Formula & Symmetry & Case & Functional & Average volume per atom [A^3/atom] \\
\hline
In$_3$AlGa$_2$P$_3$As$_3$ & P31m, trigonal & biaxially strained by +1% in the (0001) plane & PBE & 25 \\